Simulation summary

* ordered Cd0.5Hg0.5Br2, freestanding sheet: GLLB-SC mean electron effective mass 0.58 electron masses
* MoVNbO8 in #8, uniaxial strain ε = +2% along [001]: LDA+U mean electron effective mass 1.13 electron masses
* SiWO5 in #107: vdW-DF-cx (remark: doubtful) mean electron effective mass 1.06 electron masses
* Mg2ZnHgSTe3 in Pmm2: DFT (LDA) mean electron effective mass 0.10 electron masses